Computed values

GGA-PBE gives the (0001) surface of Pt2Rh (P-3m1) (13.6 Å film) a work function of 5.58 eV. GGA-PBEsol gives an ultrathin sheet of 1T-CrTe2 (3-layer) a work function of 5.23 eV. LDA gives the (110) surface of GeNiSi (F-43m) (5.9 Å film) a work function of 5.05 eV. revPBE predicts that the hexagonal WAl5 (10-10) surface (No. 182) (d_slab = 4.2 Å) has a work function of 4.15 eV. optB86b-vdW gives a sheet of HfTaSe4 (P2/m) (1 layer) a work function of 4.96 eV. GGA-PBE gives Bi substituting for Fe in a sheet of FeS (25% Bi) (remark: doubtful) a work function of 4.81 eV. GGA-PBE gives the (10-10) surface of NiCu2Al3 (P-3m1) (3.6 Å film) a work function of 4.13 eV. GGA-PBE predicts that the rock-salt TiN (110) surface (No. 225) (d_slab = 6.0 Å) has a work function of 3.28 eV. In the lab, TiN (Fm-3m) shows a work function of 3.74 eV. GGA-PBEsol predicts that the C54 TiSi2 (100) surface (No. 70) (d_slab = 5.9 Å) has a work function of 4.03 eV. Measurements on TiSi2 (Fddd) find a work function of 3.95 eV. LDA gives the (010) surface of PtPdGeSi (P21/m) (5.4 Å film) a work function of 4.97 eV. LDA gives the monoclinic ZrTi2N3 (100) surface (No. 12) (d_slab = 13.0 Å) a work function of 2.93 eV. r²SCAN predicts that arsenic substituting for tellurium in a sheet of MoTe2 (4.17% As substitution) (remark: doubtful) has a work function of 5.10 eV. GGA-PBEsol predicts that a neutral Cd vacancy in a sheet of CdCl2 (36-atom cell) has a work function of 7.93 eV. LDA gives the tetragonal ScGaAl2P4 (110) surface (No. 123) (d_slab = 5.2 Å) a work function of 5.03 eV. GGA-PBEsol gives the monoclinic TaW3Ag (010) surface (No. 8) (d_slab = 4.6 Å) a work function of 4.65 eV. r²SCAN gives a (100) slab of ordered Zr0.5Ti0.5Si (~10 Å thick, indexed on the ordered crystal's axes, outermost Zr replaced by Ta) a work function of 4.06 eV. r²SCAN gives the CaF2-type NiSi2 (110) surface (d_slab = 7.7 Å) a work function of 4.63 eV. When NiSi2 (Fm-3m) is measured, the work function is 5.03 eV. GGA-PBE predicts that the (111) surface of In (Im-3m) (14.3 Å film) has a work function of 3.95 eV. When In (I4/mmm) is measured, the work function is 4.16 eV. GGA-PBE predicts that the theta-Al2Cu (101) surface (No. 140) (d_slab = 9.5 Å) has a work function of 4.52 eV. GGA-PBE gives an ultrathin sheet of Janus PtSSe (No. 156) (3-layer) (remark: doubtful) a work function of 4.32 eV. vdW-DF-C09 gives a sheet of Sn2Si2S4TeSe3 (remark: doubtful) a work function of 5.19 eV. LDA gives the L10 NiCu (110) surface (d_slab = 14.0 Å) a work function of 5.22 eV. revPBE predicts that an ultrathin sheet of ordered Zr0.5Ti0.5Te1.25Se0.75 (remark: doubtful) has a work function of 4.79 eV. BLYP predicts that the rock-salt CrTe (001) surface (d_slab = 11.4 Å) has a work function of 3.94 eV. GGA-PBEsol gives an ultrathin sheet of ordered Hf0.75Zr0.25S0.5SeTe0.5 (remark: doubtful) a work function of 5.03 eV. GGA-PBEsol predicts that the hexagonal TaNb2N3 (11-20) surface (No. 187) (d_slab = 7.3 Å) has a work function of 4.24 eV. GGA-PBEsol gives the orthorhombic NiAl2 (001) surface (No. 71) (d_slab = 8.0 Å) a work function of 4.19 eV. GGA-PBE predicts that a (10-10) slab of TiMoN2 (about 7 Å thick, with arsenic in place of the outermost nitrogen) has a work function of 4.86 eV. vdW-DF-cx gives the tetragonal SrSi2 (110) surface (No. 141) (d_slab = 6.1 Å) a work function of 3.07 eV. r²SCAN predicts that a sheet of TaMoTe3Se (remark: doubtful) has a work function of 5.30 eV. r²SCAN predicts that the (100) surface of AgCuAl2 (Imm2) (4.4 Å film) has a work function of 4.45 eV. GGA-PBE predicts that the (10-10) surface of PtSb2 (P-3m1) (13.8 Å film) has a work function of 4.51 eV.